{"compound": "a bilayer of GaSe-type GaInTe2 (Te-In-Ga-Te from the bottom) on GaSe-type GaInTe2 (Te-Ga-In-Te from the bottom) sliding from AbbA BccB to AbbA CaaC stacking", "system": "sites lettered from the bottom, anions in capitals", "method": "optB86b-vdW", "remark": "not checked against measurements", "lattice constant (fixed at the lone layer's) [Å]": 4.192, "change in the electrostatic potential step (vacuum above minus below) [mV]": 70.6, "switchable 2D polarization (half the magnitude of the change in the vertical dipole per area) [pC/m]": 0.313, "2D elastic constant C11 of one layer [N/m]": 50.5, "2D elastic constant C12 of one layer [N/m]": 12.1}
{"compound": "GaS multilayer of 4 layers with stacking sequence AbbA, CaaC, AbbA, BccB", "system": "sites lettered from the bottom, anions in capitals", "method": "DFT-LDA", "remark": "not checked against measurements", "lattice constant (fixed at the lone layer's) [Å]": 3.532, "electrostatic potential step (vacuum above minus below) [mV]": -23.3, "out-of-plane 2D polarization (positive upward) [pC/m]": -0.206}
{"compound": "bilayer of GaSe-type Ga2SeTe (Se-Ga-Ga-Te from the bottom) sliding from AbbA BccB to AbbA CaaC stacking", "system": "sites lettered from the bottom, anions in capitals", "method": "optB86b-vdW", "remark": "not checked against measurements", "lattice constant (fixed at the lone layer's) [Å]": 3.935, "change in the electrostatic potential step (vacuum above minus below) [mV]": 61.1, "switchable 2D polarization (half the magnitude of the change in the vertical dipole per area) [pC/m]": 0.271}
{"compound": "bilayer of GaSe-type Ga2SeTe (Se-Ga-Ga-Te from the bottom) on ZrSe2 sliding from AbC AbbA to AbC BccB stacking", "system": "sites lettered from the bottom, anions in capitals, strained to a common lattice", "method": "optB86b-vdW", "remark": "not checked against measurements", "lattice constant [Å]": 3.848}
{"compound": "bilayer of GaSe-type GaInS2 (S-Ga-In-S from the bottom) on SnSe2 sliding from AbC AbbA to AbC BccB stacking", "system": "sites lettered from the bottom, anions in capitals, strained to a common lattice", "method": "rev-vdW-DF2", "remark": "not checked against measurements", "lattice constant [Å]": 3.783, "change in the electrostatic potential step (vacuum above minus below) [mV]": 10.6, "switchable 2D polarization (half the magnitude of the change in the vertical dipole per area) [pC/m]": 0.047}
{"compound": "antiparallel MgBr2/ZrSe2 heterobilayer (MgBr2 on top) sliding from AbC AcB to AbC BaC stacking", "system": "sites lettered from the bottom, anions in capitals, strained to a common lattice", "method": "rev-vdW-DF2", "remark": "not checked against measurements", "lattice constant [Å]": 3.792, "change in the electrostatic potential step (vacuum above minus below) [mV]": -57.7, "switchable 2D polarization (half the magnitude of the change in the vertical dipole per area) [pC/m]": 0.256}
{"compound": "an antiparallel bilayer of GaSe-type InTe sliding from AbbA BaaB to AbbA CbbC stacking", "system": "sites lettered from the bottom, anions in capitals", "method": "r2SCAN+rVV10", "lattice constant (fixed at the lone layer's) [Å]": 4.297}
{"compound": "3-layer stack of α-In2Se3-type In2S3 (fourfold side up) in AcBbA BaCcB CbAaC stacking", "system": "sites lettered from the bottom, anions in capitals", "method": "optB86b-vdW", "remark": "not checked against measurements", "lattice constant (fixed at the lone layer's) [Å]": 3.882}